DFT results

compound; case; method; remark; result
amorphous HfO2 surface bearing 6.7 OH groups per nm²; reaction O-H* + MoO2Cl2 → O-MoO2Cl* + HCl (first ligand exchange), 1.19 nm² cell; r2SCAN+rVV10; "not checked against measurements; one patch of a glass that a learned potential made"; "pre-reaction adsorption energy, negative when bound -1.92 eV; ΔE_rxn from the separated reactants to the separated products, at the most favourable site found -1.22 eV"
amorphous In-Ga-Zn oxide (In:Ga:Zn = 2:1:3); "O atom (bonded to 2 In and 1 Ga; 3.31 Å from the defect) at interstitial H (charge -1; as a hydroxyl; nearest metals Zn at 2.4 Å, Zn at 2.5 Å, In at 2.6 Å, In at 2.6 Å and In at 2.7 Å)"; r²SCAN; "not checked against measurements; a learned potential made the glass; metals trap two of the electrons, and in HSE06 such forms are almost never as stable as charge +1; includes a lasting rearrangement of the glass; without the cell's charged background, about 0.2 eV higher per unit of positive charge; with the core hole its sign may differ"; "O 1s XPS binding energy shift (initial-state approximation) referenced to the mean of all O sites in the defect-free film -0.03 eV; defect-induced initial-state shift in the O 1s binding energy of the same atom -0.16 eV"
polar orthorhombic (Pca21) Hf0.5Zr0.5O2 with Gd on 6.25% of the cation sites and compensating vacancies on 1.56% of the O sites; (111) film at +2% biaxial strain, one quasi-random Hf15Zr15Gd2O63 cell, uniform polarization reversal with the polar and spacer layers swapping roles; r2SCAN+rVV10; not checked against measurements; "energy offset of the reversed-polarization state from the starting state, without dopant migration 11.5 meV per formula unit; half the switched polarization along c 42.3 μC cm⁻²; spontaneous polarization along the film normal 24.0 μC cm⁻²"
monoclinic HfO2(010) between W(110) electrodes; "Hf atom (bonded to 5 O at 2.02 to 2.50 Å and 1 W at 2.92 Å; 2.5 Å into the monoclinic HfO2(010) from the electrode's outer plane) in a stack"; PBEsol ΔSCF on r2SCAN geometries; "atoms' shifts narrowly missed their lab check; one small model of the interface; a final state screened by an electron from the metal, up to 1 eV under the poorly screened one; the oxide's binding energies are probably too high"; Fermi-referenced Hf 4f binding energy of the solid minus the vacuum-referenced value for HfF4 gas -9.58 eV